At the transition-state theory on rev-vdW-DF2//r²SCAN+rVV10 level, the reaction Si2H6(g) + Cl* → SiH3* + SiH3Cl(g) (exchange with a surface group; the two bonds swap partners) at a surface Si atom on (2×1) phase of Cl-covered Si(001) (2.36 nm² surface cell) (remark: not checked against measurements) shows a log10(rate/s⁻¹) per free site from the gas at 1 Torr, 400 °C of -14.3, a log10(rate/s⁻¹) per free site from the gas at 1 Torr, 600 °C of -10.6, a log10(rate/s⁻¹) per free site from the gas at 1 Torr, 800 °C of -8.3, a log10(rate/s⁻¹) per free site from the gas at 1 Torr, 1000 °C of -6.6 and a log10 of the rate coefficient in s⁻¹ for crossing the barrier out of the adsorbed state at 400 °C of -6.0.

At the r²SCAN+rVV10 level, the polar Pca2₁ phase of Hf₀.₅Zr₀.₅O₂ with 6.25 cat.% Ca and compensating vacancies on 3.12% of O sites ((111) thin film under +2% epitaxial strain, equal biaxial, one Hf₁₅Zr₁₅Ca₂O₆₂ SQS supercell, single-domain, Cartesian 1 along the longest lattice vector of the polar cell, 3 along +P with fluorite as the zero of polarization) (remark: not checked against measurements) shows an effective thin-film piezoelectric coefficient d33,f (substrate-clamped, along the surface normal) of 3.43 pm/V.